Calculated properties

bare 2×2 adatom–rest-atom reconstructed (111) face of Si, surface Si atom (bonded to 4 Si, and to O of the adsorbate; level with the adsorbate-free surface's top heavy atom) beside intact adsorbed MeOH, surface coverage 0.65 nm⁻²; r2SCAN ΔSCF on r2SCAN+rVV10 geometries (remark: the real surface's full reconstruction is left out); binding energy Eb of the silicon 2p3/2 level with respect to the vacuum level of the surface without adsorbates (calibrated to one measured line) 105.23 eV; Si 2p3/2 BE shift from the substrate signal 1.15 eV; initial-state term of ΔEB(Si 2p3/2) relative to the substrate line 1.27 eV; Si 2p3/2 XPS shift due to final-state effects, measured from the substrate's own peak -0.12 eV
Ir(111), with a quarter layer of O in fcc hollows (2×2), Si atom (in C2H6ClSi; bonded to 2 C and Cl, and to O of the surface) of reacted SiMe2Cl2 (split into C2H6ClSi (on Ir and O) and Cl (on Ir)), coverage 0.98 per nm²; PBEsol ΔSCF on r2SCAN+rVV10 geometries (remark: its lab check passed, but had no case like this; other products may be lower); EB(Si 2p3/2) (EF = 0, calibrated to one experimental line) 100.62 eV
SiO2 (amorphous, 4.1 surface OH per nm²), Si atom (in C3H9OSi; bonded to H, O and C, and to O of the surface) of the adsorbed product of the step O-H* + SiHMe(OEt)2 → O-SiHMe(OEt)* + EtOH, surface coverage 0.69 nm⁻²; PBEsol ΔSCF on r2SCAN+rVV10 geometries (remark: its lab check passed, but had no case like this; one small patch, and a learned potential made the glass; the surface is metastable, as it has a lower form; the product may have lower forms); binding energy Eb of the silicon 2p3/2 level with respect to the vacuum level of the surface without adsorbates (calibrated to one measured line) 107.38 eV; Si 2p3/2 BE shift from the substrate signal -1.20 eV
HfO2 (amorphous, 6.7 surface OH per nm²), Si atom (bonded to 3 H and N) of intact adsorbed SiH3(NEt2), surface coverage 0.84 nm⁻²; PBEsol ΔSCF on r2SCAN+rVV10 geometries (remark: its lab check passed, but had no case like this; one small patch, and a learned potential made the glass); binding energy Eb of the silicon 2p3/2 level with respect to the vacuum level of the surface without adsorbates (calibrated to one measured line) 105.59 eV
bare Rh(111), Si atom (bonded to 3 Rh of the surface) of intact adsorbed SiH2, coverage 1.01 per nm²; r2SCAN ΔSCF on r2SCAN+rVV10 geometries (remark: its lab check passed, but had no case like this; partly dissociated, with a bond stretched by over 18%; at best metastable, as a reacted form is lower); EB(Si 2p3/2) (EF = 0, calibrated to one experimental line) 99.00 eV
bare TiN(100), Si atom (in C3H9Si; bonded to 3 C, and to N of the surface) of the adsorbed product of the step SiMe3(NHSiMe3) → SiMe3* + NHSiMe3*, coverage 0.86 per nm²; RPBE ΔSCF on r2SCAN+rVV10 geometries (remark: its lab check passed, but had no case like this; the program warned about the relaxation's electronic state; the product may have lower forms; the hole is probably overscreened in this small cell); EB(Si 2p3/2) (EF = 0, calibrated to one experimental line) 101.59 eV
adsorbate-free Ti(0001), Si atom (in C6H12NSi2; bonded to N and 3 C; one of 2 alike) of reacted SiMe3(NHSiMe3) (split into C6H12NSi2 (on Ti) and 7 × H (on Ti)), surface coverage 0.84 nm⁻²; RPBE ΔSCF on r2SCAN+rVV10 geometries (remark: its lab check passed, but had no case like this; other products may be lower); EB(Si 2p3/2) (EF = 0, calibrated to one experimental line) 100.60 eV
pristine GaAs(110), Si atom (bonded to N and 3 C; one of 2 alike) of intact adsorbed SiMe3(NHSiMe3), surface coverage 0.74 nm⁻²; HSE06 ΔSCF on r2SCAN+rVV10 geometries (remark: its lab check passed, but had no case like this); binding energy Eb of the silicon 2p3/2 level with respect to the vacuum level of the surface without adsorbates (calibrated to one measured line) 106.19 eV